Calculated properties

PBEsol+D3 gives Ga₆AlInSe₄S₄ in Cm, No. 8 (remark: doubtful: it includes the strain energy of another functional's geometry) an excess enthalpy over a mechanical mixture of P3m1 Ga₃AlSe₂S₂ and P3m1 Ga₃InSe₂S₂ of -5.338 meV per atom.